PBEsol predicts that a substitutional Pt impurity at the Au site (next to 8 Au and 4 Cu) in Au<sub>4</sub>Cu in I4/mmm, no. 139 (1 in 20) has an energy of substitution of -0.13 eV.
BEEF-vdW predicts that a substitutional Rh impurity at the Hf site (10-fold site) in Hf<sub>3</sub>Te<sub>2</sub> in I4/mmm, no. 139 (1 in 15) has an energy of substitution of 0.13 eV.
r2SCAN predicts that a substitutional Y impurity at the Pb site in lead dioxide (PbO<sub>2</sub>) in Pnma, no. 62 (1 in 8) has an energy of substitution of -5.58 eV.
r²SCAN+SOC gives W substituting for Mo (site 2 of 2) in K2Mo3As3 in P-6m2 (1 in 12) (remark: doubtful: it includes the strain energy of another functional's geometry) an energy of substitution of 0.39 eV.
r²SCAN+rVV10 predicts that a substitutional P impurity at the O site (site 3 of 5) in B-type scandium oxide in C2/m, no. 12 (1 in 27) has an energy of substitution of 8.19 eV.
PET-OMat-S (machine-learned potential) predicts that a substitutional Al impurity at the Ga site (site 1 of 4) in InGa<sub>4</sub>NAs<sub>4</sub> in R3m, no. 160 (1 in 16) has an energy of substitution of -0.30 eV.
PET-OMAD-S (machine-learned potential) gives a substitutional Hf impurity at the Zr site (13-fold site) in Co<sub>2</sub>Zr<sub>3</sub>Si<sub>4</sub> in C2/m, no. 12 (1 in 9) an energy of substitution of 0.14 eV.
r2SCAN gives a substitutional Ti impurity at the vanadium site in TaNb<sub>2</sub>VN<sub>4</sub> in P-6m2, no. 187 (1 in 4) an energy of substitution of -0.91 eV.